First-principles data

An O atom (bonded to 2 Ga and 1 Zn; 3.00 Å from the defect) at an O vacancy with one H 2.6 Å away (charge -1; as H on metal; the missing O was bonded to 4 Zn; the metals nearest to the vacant site are Zn at 1.5 Å, Zn at 1.6 Å, Zn at 1.8 Å, Zn at 2.1 Å and Zn at 3.5 Å) in gallium zinc oxide (amorphous, 1 Ga per 2 Zn) was studied in LAK on r²SCAN geometries (remark: such values missed their lab check; a learned potential made the glass; metals trap two of the electrons, and in HSE06 such forms are almost never as stable as charge +1), where its oxygen-17 quadrupolar coupling C_Q equals 4.73 MHz.
grain boundary diffusion of Al along the Σ5 (210)[001] symmetric tilt grain boundary in fcc Rh was studied in r²SCAN (remark: this method missed its lab check), where its energy of substitutional Al relative to the lowest-energy Al configuration there equals 0.00 eV, its relative stability of the Al_Rh–V_Rh pair (energy above the most stable Al state there) equals 1.15 eV and its E(Al interstitial or interstitialcy) − E(most stable Al state there) equals 0.54 eV.
Within HSE06 ΔSCF, an O atom (bonded to 3 Zn at 1.92 to 2.09 Å and 1 In at 2.10 Å; 2.9 Å from the defect's centre; 0.2 Å into the amorphous InGaZnO4 from the interface) at an O vacancy with added F (charge +1; 0.9 Å into the amorphous InGaZnO4 from the interface) in a stack of amorphous HfO2 on amorphous InGaZnO4 (remark: atoms' shifts narrowly missed their lab check; one small model of the interface; includes a wider rearrangement of the stack) is found to have an E_B − ⟨E_B⟩ for O 1s (average taken inside the amorphous InGaZnO4 without the defect) of -0.21 eV.
Within HISS, V_O–2H complex near the interface of a-La2O3 on a-HfO2 (distance from interface 1 into the amorphous HfO2: 0.5 Å) (remark: one site in one model; the passivant doesn't stay bonded at the defect; includes a wider rearrangement of the stack; its depth differs with its charge; the same calculation in HSE06 missed its lab check) is found to have a (+4/+2) charge transition level above the VBM of amorphous La2O3 of 2.77 eV.